Ru₃Co (Pmm2, #25) was studied in r²SCAN, where its a equals 2.683 Å, its b equals 4.185 Å, its lattice constant c equals 4.592 Å, its ρ equals 11.66 g/cm^3 and its avg. NN distance r_NN equals 2.586 Å.
Pb₂CrWO₆ (Fm3̄m, #225) was studied in GGA-PBEsol, where its E_form equals -1.73 eV per atom.
Within GGA-PBEsol, Ag₆AsPO₈ (R3, #146) (ε_biax = -3% in the (101̄0) plane) (remark: doubtful: the cell isn't fully relaxed) is found to have an effective mass of electrons of 0.73 mₑ.
Within PET-MAD-S 1.6+D3(BJ) (machine-learned potential), GeBiSe (C2/m, #12) is found to have a G_H of 9.28 GPa, an E_Hill of 24.24 GPa and a ν_VRH of 0.305.
When unstrained GaAs (F-43m) is measured, the shear modulus is 47 GPa (polycrystal, 298 K). When unstrained GaAs (zincblende, F-43m) is measured, the Young's modulus is 120 GPa. Within GFN1-xTB (tight binding), GaAs (P6₃/mmc, #194) (using the AlAs cell parameters) (remark: doubtful: it relaxed to a cell whose proportions differ from the given one's by over 8%) is found to have a G_H of 31.81 GPa, an E_Hill of 88.35 GPa, an elastic stiffness coefficient c11 of 159.6 GPa, an elastic stiffness coefficient c12 of 122.5 GPa, an elastic stiffness coefficient c13 of 103.9 GPa and an elastic stiffness coefficient c33 of 213.1 GPa.
Within r2SCAN+SOC, Mn₆PtAl (Pm3̄, #200) is found to have a mean density of states in a window of roughly ±0.2 eV centred on E_F of 0.585 states/eV per atom, a maximum site-projected spin moment of 3.753 μB and a maximum on-site orbital magnetic moment (absolute value) of 0.050 μB.
Ru₃Cu (Pmm2, #25) was studied in r²SCAN, where its E_form equals 0.23 eV per atom.
Within SCAN, K₂SnAs₂ (Ibam, #72) (+1.6% [010] uniaxial strain) is found to have a calculated lowest direct bandgap of 1.380 eV.
VZnCd₂In₃ (C2/m, #12) was studied in MACE-MPA-0 (machine-learned potential), where its volume equals 22.5 Å3/atom.
Ta₃Ti₃Ir₂ (R32, #155) was studied in MACE-MPA-0 (machine-learned potential), where its elastic stiffness coefficient c44 equals 52.06 GPa, its ν_VRH equals 0.385, its longitudinal wave speed c_L in a polycrystal equals 4.515 km/s, its transverse elastic wave velocity in the polycrystal equals 1.956 km/s and its Debye temperature from elastic constants equals 259.3 K.
Au₆ZnGa (Fmmm, #69) was studied in DFT-LDA, where its mean density of states in a window of roughly ±0.4 eV centred on E_F equals 0.280 states/eV per atom.
Within GGA-PBEsol, RhCu₇ (Fm3̄m, #225) is found to have a ρ of 9.698 g/cm^3, an avg. NN distance r_NN of 2.550 Å, an a of 7.212 Å and an average Cu-site bond length (12 nearest neighbors) of 2.550 Å.